Calculations on C5H9N9 in P21/m with r²SCAN+rVV10 shifted to the HSE06 gap yield a photon energy at which the direct absorption coefficient reaches 1 μm⁻¹ of 4.57 eV, a theoretical absorption onset relative to the band gap of 0.20 eV, a photon energy at which the direct absorption coefficient reaches 10 μm⁻¹ of 4.63 eV, an α_dir(589 nm) of 0.00 per μm and a photovoltaic efficiency limit of a 0.5 μm film from direct optical transitions of 0.0 %.